First-principles data

When AgHfSi2O7 (C2) is calculated with r2SCAN shifted to the HSE06 gap, the calculated absorption onset energy minus bandgap is 0.08 eV, the direct absorption onset at α = 10 μm⁻¹ is 2.19 eV, the optical absorption coefficient for vertical transitions at a wavelength of 589 nm is 0.00 per μm and the ideal solar cell efficiency for a 0.5 μm thick absorber with direct absorption only is 18.1 %.
When Ba3PtSe2 (Immm) is calculated with r2SCAN+rVV10 shifted to the HSE06 gap, the calculated absorption onset energy minus bandgap is 0.06 eV, the direct absorption onset at α = 10 μm⁻¹ is 2.86 eV, the optical absorption coefficient for vertical transitions at a wavelength of 589 nm is 0.00 per μm and the ideal solar cell efficiency for a 0.5 μm thick absorber with direct absorption only is 8.7 %.